{"formula": "Mo6AlSi", "sg": "P4/mmm", "case": "on the lattice of Fe6AlSi", "xc": "DFT (r2SCAN)", "mean density of states in a window of roughly ±0.2 eV centred on EF [states/eV per atom]": 0.629, "elastic stiffness constant C11 [GPa]": 531.9, "elastic stiffness constant C12 [GPa]": 590.5, "elastic stiffness constant C13 [GPa]": 589.1, "elastic stiffness constant C33 [GPa]": 533.6, "elastic stiffness constant C44 [GPa]": 144.1}
{"formula": "Rb2NaFeBr6", "sg": "No. 225", "xc": "PET-OMat-S (machine-learned potential)", "remark": "not the ground state", "volume [Å^3/atom]": 33}
{"formula": "C10H24P2O4", "sg": "No. 12", "case": "+1% [001] uniaxial strain", "xc": "r2SCAN+D3(BJ)", "effective mass of electrons [m0]": 1.91}
{"formula": "C3Ge12Si", "sg": "No. 160", "xc": "DFT (r2SCAN)", "formation energy per atom [eV atom⁻¹]": 0.4}
{"formula": "Hf3GeSn2", "sg": "No. 156", "xc": "MACE-MPA-0 (machine-learned potential)", "lowest zone-center optical phonon frequency (negative if imaginary) [cm⁻¹]": -28.27}
{"formula": "Sc5Ag4Al", "sg": "P4/mmm", "case": "-0.75% biaxial strain in the (100) plane", "xc": "DFT (LDA)", "volume [Å^3/atom]": 18}
{"formula": "LaTiNi2Ge2", "sg": "No. 164", "xc": "WC", "mean density of states in a window of roughly ±0.2 eV centred on EF [states/eV per atom]": 0.649}
{"formula": "RhPtAl2", "sg": "Fm-3m", "xc": "rSCAN", "volume [Å^3/atom]": 14}